Simulation summary

With band alignment (HSE06, as a correction to r2SCAN+rVV10), we obtain for Cs2AgScF6(110) surface (Fm-3m) (against: InP) (remark: about 1.6 eV more on a face of like energy) a HSE06 conduction band offset relative to InP for the most stable surface of 2.49 eV.
Calculations on NaLi5MgTe4(221) surface (C2/c) (against: InP) with band alignment (HSE06, as a correction to r2SCAN+rVV10) yield a HSE06 conduction band offset relative to InP for the most stable surface of 2.47 eV, a HSE06 valence band offset (hole barrier) from InP at the most stable surface of -0.53 eV and a lower of the HSE06 electron and hole injection barriers from InP of -0.53 eV.